Formula & System & Theory & Remark & Result \\
\hline
a free-standing (111) film of 4 cation layers cut from polar orthorhombic (Pca21) Hf0.5Zr0.5O2 & polar axis c, Hf and Zr in alternate planes, bare & r2SCAN on r2SCAN+rVV10 geometries & not checked against measurements & relative energy of the parent bulk polymorph, referenced to bulk monoclinic P21/c 54.6 meV per cation; vacuum level difference between the polar faces (positive minus negative) -1.51 eV \\
freestanding (100)-oriented tetragonal ZrO2 (P42/nmc) thin film with a thickness of 3 cation layers & pristine surface, indexed using lattice parameters 3.6, 3.6 and 5.2 Å & r2SCAN+rVV10 & not checked against measurements & relative energy of the parent bulk polymorph, referenced to bulk monoclinic P21/c 60.9 meV per cation \\
unsupported 6-cation-layer (001) slab cleaved from ferroelectric o-HfO2 (Pca21) & polar axis along c, uptake of 3 H2O per face per 26 Å² cell, face polarity as cut & PBEsol on r2SCAN+rVV10 geometries & not checked against measurements & relative energy of the parent bulk polymorph, referenced to bulk monoclinic P21/c 60.0 meV per cation \\